## the gas-phase dissociative ionization e⁻ + TaHCl → TaCl + H⁺ + 2 e⁻
CCSD(T)//ωB97X-D3(BJ) results
remark: not checked against measurements; includes a large, rough spin-orbit shift; a ground state's spin is unsure
thermochemical threshold energy at 0 K: 16.39 eV